First-principles data

Within HSE06 at r2SCAN's lattice, interstitial F next to interstitial H in monoclinic HfO2 [P21/c] (charge 0, C1 symmetry) is found to have a length of the defect's H-O bond of 0.966 Å, a d(H···O) from the defect H to the closest acceptor it faces of 1.839 Å and a minimum F-Hf bond distance at the defect site of 2.093 Å.
Ru at the vanadium position (Ru_V) in VN [P-6m2] was studied in PBEsol on r2SCAN geometries (remark: not checked against measurements), where its Ru impurity formation energy, referenced to bulk Ru and bulk V equals 3.45 eV.
Within DFT (r2SCAN), P at the Rh/α-Al2O3 coincidence phase boundary, (111) plane of Rh against the Al-terminated (0001) plane of α-Al2O3 (solute at the most open of the Rh sites, 0.75 nm² of interface per solute, matching 3:1 surface unit cells, rotated 30°, Al2O3 at -2.2% and -2.2% strain) (remark: not checked against measurements; an idealized interface, with no sites tried inside the Al2O3; the cell's two interfaces act on each other across the thin layer; the host has moments that may be an artifact) is found to have a segregation energy relative to a substitutional site in bulk Rh (negative = favorable segregation) of -0.17 eV.
A Zn atom (bonded to 4 O; 3.88 Å from the defect) (the lower in shift of 2 such) at an O vacancy (charge 0; the missing O was bonded to 1 In and 3 Zn; nearest metals Zn at 1.4 Å, Zn at 1.8 Å, In at 2.0 Å, Zn at 2.5 Å and Zn at 3.1 Å) in amorphous In-Zn mixed oxide with a molar In-to-Zn ratio of 1:3 was studied in DFT (r2SCAN) (remark: not checked against measurements; a learned potential made the glass; the structure isn't a minimum in HSE06; with the core hole its sign may differ), where its Zn 1s binding energy shift in the initial-state approximation, relative to the Zn mean in the pristine film equals -0.16 eV and its initial-state zinc 1s core-electron binding energy minus that of the same atom without the defect equals 0.10 eV.
Within optB88-vdW//rev-vdW-DF2, the reaction SiCl3I* → SiCl2I* + Cl* on Co/Si-terminated CoSi(100) (remark: not checked against measurements) is found to have an energy of reaction with all species adsorbed separately of -1.37 eV.
Within r2SCAN+rVV10, Bi on pristine free-standing 1L h-BN (single atom) (adatom at its binding site) (remark: this method missed its lab check) is found to have a distance from the sheet's mid-plane of 3.53 Å.
An Au interstitial defect (Au_i) in β-Si3N4 [P63/m] (charge 0, spin 1/2, about C3h symmetry, nucleus: Si with 4 N at 1.73 to 1.77 Å, 2.7 Å from the atom with the most spin, mean of 3 alike) was studied in DD-PBE0 on HSE06 geometries, where its Voronoi spin population of the atom equals 0.012 electrons.
the gas-phase reaction InHI2 → InHI + I was studied in a collision-limit estimate on PBE0-D3(BJ) (remark: not checked against measurements), where its log10(k∞,max/s⁻¹) at 200 °C equals -13.0, its log10(k∞,max/s⁻¹) at 300 °C equals -7.8 and its log10(k∞,max/s⁻¹) at 400 °C equals -4.2.
The reaction Hhfac → hfac* + H* (by O-H scission; Hhfac = hexafluoroacetylacetone (enol)) on bare tungsten(110) (1.13 nm² surface unit cell, gas-phase pressure of 10 Pa) was studied in transition-state theory on optB88-vdW//r2SCAN+rVV10 (remark: r2SCAN+rVV10 missed its lab check on sticking probabilities), where its Arrhenius activation energy referenced to the adsorbed state at 250 °C equals 0.79 eV, its log10 of the first-order rate constant for reaction of the adsorbed species, in s⁻¹, at 250 °C equals 6.0, its log10 kr (reverse reaction, kr in s⁻¹) at 250 °C equals -7.3 and its decadic logarithm of the reaction probability per incident molecule at 250 °C equals 0.0.
Within DFT (r2SCAN), slip by [010] on (100) in Ga2O3 [C2/m] (between atomic planes 1.82 Å apart, axes b < c < a) (remark: not checked against measurements) is found to have an unstable stacking fault energy γ_usf with relaxation only normal to the slip plane of 1451 mJ/m², a normalised shear displacement at the peak of the γ-line, out-of-plane relaxation only of 0.5 and a maximum restoring stress, relaxation along the plane normal only of 20.65 GPa.
Within hybrid DFT (HSE06), an oxygen divacancy (Va_O–Va_O) in InGaZnO4 [P2/m] (cation-ordered structure, O site coordinated by 1 Ga + 3 In (mean distance 2.15 Å) and O site coordinated by 1 Ga + 3 In (mean distance 2.15 Å), total magnetic moment 1 μB for q = +3 and 0 μB for q = +2) (remark: one charge is never the lowest (negative U); such values missed their lab check) is found to have an emission linewidth at 0 K for electron capture by the +3 charge state of 0.37 eV.
Within hybrid DFT (HSE06), Se on O's site in alpha-quartz SiO2 [P3221] (charge -1, spin 1/2, about C1 symmetry, nucleus: O with 2 Si at 1.60 to 1.69 Å, 1.69 Å from the atom with the most spin) (remark: this charge is never the stable one) is found to have a p-projected spin magnetization within the atom's PAW sphere of 0.077 electrons.